RPBE//rev-vdW-DF2 predicts that the reaction N2O* → NO* + N* on Ru(0001) precovered with 1.3 hfac per nm² (1.59 nm² cell, hfac: hexafluoroacetylacetonate) has an Ea from the adsorbed reactant of 0.08 eV, an Ea,rev (from separately adsorbed products) of 2.45 eV and an ETS relative to the gas-phase reactant of -0.03 eV.
RPBE//rev-vdW-DF2 gives the elementary step N2H4* → 2 NH2* on an Rh(211) slab with 1.7 EtCp/nm² precoverage (1.78 nm² cell) an Ea from the adsorbed reactant of 0.18 eV and an Ea,rev (from separately adsorbed products) of 2.45 eV.